DFT results

According to r2SCAN+rVV10, a (11-20)-oriented surface of PbSnSTe (R3m, No. 160) (8.6 Å thick) has an IP of 4.7 eV.
According to r2SCAN+D3(BJ), a (100)-oriented surface of α-copper metavanadate (P-1, No. 2) (10.0 Å thick) (remark: doubtful) has a largest atomic spin magnetic moment of 0.633 Bohr magnetons.